Within HSE06, C interstitial inside the layer of free-standing monolayer 1T-HfS2 (remark: the same atoms are lower as another defect; not checked against measurements) is found to have a binding energy of the free neutral atom to the sheet (positive if bound) of 3.50 eV. scandium ad-atom on a single freestanding sheet of 2H-phase WS2 was studied in r2SCAN+rVV10 (remark: not checked against measurements), where its binding energy of the free neutral atom to the sheet (positive if bound) equals 1.89 eV. an extra In atom at an interstitial site inside free-standing monolayer InSe was studied in rev-vdW-DF2 (remark: the same atoms are lower as another defect; not checked against measurements), where its binding energy of the free neutral atom to the sheet (positive if bound) equals 0.09 eV. an adatom of Cr on free-standing monolayer 2H-WSe2 was studied in r2SCAN+rVV10 (remark: not checked against measurements), where its binding energy of the free neutral atom to the sheet (positive if bound) equals 0.89 eV. Within r2SCAN+rVV10, interstitial Li inside the layer in free-standing monolayer 2H-MoTe2 (remark: the same atoms are lower as another defect; not checked against measurements) is found to have a binding energy of the free neutral atom to the sheet (positive if bound) of 0.48 eV. an adatom of H on free-standing monolayer MoS2 (2H) under 2% biaxial tension was studied in r2SCAN+rVV10 (remark: not checked against measurements), where its binding energy of the free neutral atom to the sheet (positive if bound) equals 0.85 eV. Within HSE06, substrate-free 1L-SnO with one adsorbed F atom (remark: not checked against measurements) is found to have a binding energy of the free neutral atom to the sheet (positive if bound) of 2.86 eV. Within rev-vdW-DF2, substrate-free 1L-GaSe with one adsorbed Se atom (remark: the same atoms are lower as another defect; not checked against measurements) is found to have a binding energy of the free neutral atom to the sheet (positive if bound) of 1.30 eV. an adatom of Se on free-standing monolayer SnSe (puckered) was studied in r2SCAN+rVV10 (remark: not checked against measurements), where its binding energy of the free neutral atom to the sheet (positive if bound) equals 2.31 eV. a single O atom adsorbed on a suspended h-BN monolayer was studied in r2SCAN+rVV10 (remark: not checked against measurements), where its binding energy of the free neutral atom to the sheet (positive if bound) equals 1.58 eV. the S-adatom defect on free-standing monolayer SnS in the puckered phase was studied in rev-vdW-DF2 (remark: not checked against measurements), where its binding energy of the free neutral atom to the sheet (positive if bound) equals 2.65 eV. S adatom on freestanding monolayer 1T-PtS2 was studied in r2SCAN+rVV10 (remark: depends on the cell's size; not checked against measurements), where its binding energy of the free neutral atom to the sheet (positive if bound) equals 2.42 eV. O adatom on freestanding monolayer 1T-ZrSe2 was studied in HSE06 (remark: the same atoms are lower as another defect; a lower state was found; not checked against measurements), where its binding energy of the free neutral atom to the sheet (positive if bound) equals 1.42 eV. an adatom of O on free-standing monolayer 2H-MoSe2 was studied in rev-vdW-DF2 (remark: the same atoms are lower as another defect; not checked against measurements), where its binding energy of the free neutral atom to the sheet (positive if bound) equals 2.84 eV. K adatom on freestanding monolayer 1T-SnS2 was studied in rev-vdW-DF2 (remark: depends on the cell's size; not checked against measurements), where its binding energy of the free neutral atom to the sheet (positive if bound) equals 2.86 eV. Within HSE06, an adatom of Cu on free-standing monolayer phosphorene (remark: not checked against measurements) is found to have a binding energy of the free neutral atom to the sheet (positive if bound) of 1.67 eV. Li adatom on freestanding monolayer 1T-PtSe2 was studied in rev-vdW-DF2 (remark: not checked against measurements), where its binding energy of the free neutral atom to the sheet (positive if bound) equals 2.08 eV. Within r2SCAN+rVV10, O adatom on freestanding monolayer 1T-ZrS2 (remark: the same atoms are lower as another defect; not checked against measurements) is found to have a binding energy of the free neutral atom to the sheet (positive if bound) of 3.41 eV.